Ba$_{2}$Zn$_{2}$SiGa (space group P$\bar{6}$m2, No. 187) by PBEsol -> elastic constant C33 67.66 GPa, elastic constant C44 22.19 GPa, Drude plasma energy (mean over directions) 3.243 eV, Drude plasma energy (in the basal plane) 3.939 eV, Drude plasma energy (along c) 0.713 eV, resistivity times mean free path, ρλ (mean over directions) 25.08 10⁻¹⁶ Ω m²
Cs2Au2ZrS3Se (space group P1) by optB88-vdW -> calculated smallest direct gap 1.370 eV
Zn2SeTe (space group Pmn21) by TASK -> hole mass (harmonic mean over directions) 0.433 m_e
YSc$_{3}$In$_{2}$N$_{6}$ (space group P3m1, No. 156), +4.5% (10$\bar{1}$0) biaxial strain by PBEsol (remark: without LO-TO splitting) -> highest zone-center phonon frequency 582 cm⁻¹